First-principles data

PBE0 predicts that hexagonal NaPbLuF6 (space group P-62c, No. 190) has an E_form of -3.32 eV/atom.